According to BEEF-vdW, a (110) surface slab of MoNi2Zn (ca. 7 Å thick, outermost molybdenum exchanged for titanium) has an electronic DOS in a window of about ±0.2 eV centered on the Fermi energy of 0.831 states/eV per atom. According to HSE06 hybrid DFT, the (11-20) surface plane of HfPd2P2 [P-3m1, No. 164] (7.8 Å thick film) has an electronic DOS in a window of about ±0.2 eV centered on the Fermi energy of 0.359 states/eV per atom. According to r2SCAN meta-GGA, the (110) surface of Nb4Ru [C2/m] (12.7 Å film) has an electronic DOS in a window of about ±0.2 eV centered on the Fermi energy of 0.976 states/eV per atom. According to HSE06 hybrid DFT, the (001) surface plane of CaPt4Ge2 [P42/mnm, No. 136] (7.9 Å thick film) has an electronic DOS in a window of about ±0.2 eV centered on the Fermi energy of 0.329 states/eV per atom. At the r²SCAN+D3(BJ)+SOC level, the (100) surface of BaPtGa3 [I4mm] (11.2 Å film) shows an electronic DOS in a window of about ±0.2 eV centered on the Fermi energy of 0.559 states/eV per atom. According to r2SCAN meta-GGA, the (110) surface plane of Li2CdSb [Fm-3m, No. 225] (7.1 Å thick film) has an electronic DOS in a window of about ±0.2 eV centered on the Fermi energy of 0.299 states/eV per atom. At the optB86b-vdW level, LaAu4 [I4/mmm, No. 139] shows an electronic DOS in a window of about ±0.2 eV centered on the Fermi energy of 0.357 states/eV per atom. According to DFT-LDA, Mo3Cr [P4/mmm, No. 123] (remark: doubtful) has an electronic DOS in a window of about ±0.2 eV centered on the Fermi energy of 0.639 states/eV per atom. At the r²SCAN+rVV10+SOC level, the (010) surface plane of HfPdSi2 [Pmc21, No. 26] (13.9 Å thick film) shows an electronic DOS in a window of about ±0.2 eV centered on the Fermi energy of 0.562 states/eV per atom. At the rev-vdW-DF2 level, Ta2MoMn [P4/mmm, No. 123] shows an electronic DOS in a window of about ±0.2 eV centered on the Fermi energy of 0.694 states/eV per atom and an average band velocity magnitude at EF of 4.489 10⁵ m/s. According to DFT (PBEsol), the (010) surface of CrRu2 [Pnma] (4.0 Å film) has an electronic DOS in a window of about ±0.2 eV centered on the Fermi energy of 1.224 states/eV per atom, an electron spin polarization in an energy window around EF of 20.20 % and a highest spin moment of any atom of 1.518 Bohr magnetons. At the HSE06 hybrid DFT level, the (001) surface plane of NbRuP [Pnma, No. 62] (14.3 Å thick film) shows an electronic DOS in a window of about ±0.2 eV centered on the Fermi energy of 0.302 states/eV per atom. According to HSE06 hybrid DFT, CoTi2Si2 [P4/mbm, No. 127] has an electronic DOS in a window of about ±0.2 eV centered on the Fermi energy of 0.295 states/eV per atom. According to HSE06 hybrid DFT, CaMgCu [P-62m, No. 189] has an electronic DOS in a window of about ±0.2 eV centered on the Fermi energy of 0.490 states/eV per atom. According to DFT (PBEsol), the (100) surface plane of IrIn5 [I4/mcm, No. 140] (7.1 Å thick film) has an electronic DOS in a window of about ±0.2 eV centered on the Fermi energy of 0.657 states/eV per atom. At the r²SCAN+D3(BJ) level, an isolated sheet of NbTi2Te6 [C2/m, No. 12] (2 monolayers) shows an electronic DOS in a window of about ±0.2 eV centered on the Fermi energy of 0.547 states/eV per atom.